{"compound": "Sn2ZnMgAs4", "space_group": "Ama2", "method": "SevenNet-0 (machine-learned potential)", "transverse sound velocity vt of the polycrystalline aggregate [km s⁻¹]": 1.724, "θD from elastic constants [K]": 191.3}
{"compound": "SnAl2BaO6", "space_group": "P4/mmm", "method": "optB88-vdW", "density of electronic states g(E) within roughly 0.2 eV on either side of the Fermi level [states/eV per atom]": 0.238}
{"compound": "triclinic CaGe2O5", "system": "-0.75% biaxial strain parallel to (001)", "method": "DFT (PBEsol)", "strain energy per atom [meV/atom]": 1.080, "average in-plane stress (tensile positive) [GPa]": -1.952}
{"compound": "AlCdF5", "space_group": "Immm", "method": "HSE06 hybrid DFT", "formation energy [eV per atom]": -3.1}
{"compound": "Al5NAs2Sb2", "space_group": "R3m", "method": "DFT (PBEsol)", "density of electronic states g(E) within roughly 0.2 eV on either side of the Fermi level [states/eV per atom]": 0.125}
{"compound": "AlPt2Ca", "space_group": "P4/mmm", "method": "DFT (PBEsol)", "remark": "doubtful", "mean Fermi speed [10⁵ m/s]": 4.648}
{"compound": "FeCuBa2O3S", "space_group": "P4/nmm", "system": "-2.4% biaxial strain parallel to (100)", "method": "mBEEF", "density of electronic states g(E) within roughly 0.4 eV on either side of the Fermi level [states/eV per atom]": 0.151, "spin polarisation in the vicinity of the Fermi level [%]": -30.21, "maximum local spin moment [Bohr magnetons]": 4.013}
{"compound": "NiPu2", "space_group": "P-62m", "method": "PET-OMat-S (machine-learned potential)", "remark": "not the ground state", "volume [Å^3/atom]": 21}
{"compound": "CsRbO2", "space_group": "C2/c", "system": "on the lattice of CsKO2", "method": "DFT (PBEsol)", "electron band mass [m₀]": 0.93}
{"compound": "InB2NAsP", "space_group": "Pm", "method": "r2SCAN meta-GGA", "formation energy [eV per atom]": -0.2}
{"compound": "ScAgCu2F8", "space_group": "I-4", "system": "+1.2% biaxial strain in the (001) plane", "method": "r2SCAN meta-GGA", "volume [Å^3/atom]": 12}
{"compound": "Ba2OSe", "space_group": "P4/nmm", "method": "BEEF-vdW", "volume [Å^3/atom]": 31}
{"compound": "CTe2 (carbon ditelluride)", "space_group": "Pbcn", "method": "HSE06+D3", "remark": "doubtful: two programs disagree under rev-vdW-DF2", "mean nearest-neighbor separation [angstrom]": 1.895, "mean radius of the first coordination shell around the tellurium site [angstrom]": 1.895}
{"compound": "Sc2MnAgC", "space_group": "P4/mmm", "method": "HSE03", "remark": "not the ground state", "theoretical energy gap [eV]": 0.0}
{"compound": "B2Al2NP3", "space_group": "P3m1", "method": "MS-B86bl", "formation energy [eV per atom]": -0.4}
{"compound": "CaMnO2", "space_group": "P4/mmm", "method": "r2SCAN meta-GGA", "remark": "not the ground state", "net magnetization [μ_B/atom]": 0.9}
{"compound": "LiGa3As2Se2", "space_group": "P-4m2", "method": "DFT (PBEsol)", "remark": "doubtful", "εs": 12}
{"compound": "SnTa3O8", "space_group": "P2", "system": "with the lattice vectors of V3SnO8", "method": "DFT-LDA", "density of electronic states g(E) within roughly 0.4 eV on either side of the Fermi level [states/eV per atom]": 0.262}
{"compound": "Ga6BAs7", "space_group": "R3m", "system": "with the lattice vectors of Al6BAs7", "method": "PBEsol+D3(BJ)", "remark": "doubtful: the gap is so narrow that the bands may be crossed or inverted", "theoretical energy gap [eV]": 0.1}
{"compound": "C6H22Br4N2Sn", "space_group": "P-1", "system": "at 4 GPa", "method": "r2SCAN meta-GGA", "hole eff. mass (directional harmonic avg.) [m₀]": 2.151}
{"compound": "Hf2CS MAX phase", "system": "(0001) in-plane biaxial strain of -3%, no out-of-plane cell relaxation", "method": "r2SCAN meta-GGA", "theoretical energy gap [eV]": 0.0}
{"compound": "Cu6MnTiSc4", "space_group": "P-3m1", "method": "BEEF-vdW", "remark": "doubtful: it includes the strain energy of another functional's geometry", "formation energy [eV per atom]": -0.1}
{"compound": "SnCdCu2Te4", "space_group": "P1", "method": "DFT-LDA", "remark": "doubtful: it includes the strain energy of another functional's geometry", "relative energy E_rel (reference: I-42m ordering) [meV/atom]": 46.56}
{"compound": "FeMn2Si", "space_group": "P4/mmm", "method": "PBEsol+SOC", "density of electronic states g(E) within roughly 0.2 eV on either side of the Fermi level [states/eV per atom]": 0.708, "maximum local spin moment [Bohr magnetons]": 1.908, "largest single-atom μ_orb (magnitude) [Bohr magnetons]": 0.047}